[r2SCAN meta-GGA] amorphous InGaZnO4, O atom (bonded to 2 In and 1 Ga at 1.82 to 2.12 Å), defect-free, quenched sample 1 (remark: such values missed their lab check; a learned potential made the glass): quadrupole coupling C_Q of ¹⁷O = 3.97 MHz, field-gradient asymmetry η = 0.28